Simulation summary

At the rev-vdW-DF2 level, the reaction Ru(chd)(CO)3* → Ru(chd)(CO)2* + CO* on Ru(0001) (chd: 1,3-cyclohexadiene) shows a Ru-C distance in the transition state (breaking bond) of 2.72 Å, a magnitude of the transition state's imaginary frequency (rigid slab) of 64 cm-1, a net Bader charge on the adsorbate in the transition state of -1.14 e and a zero-point correction to the forward barrier of -0.02 eV.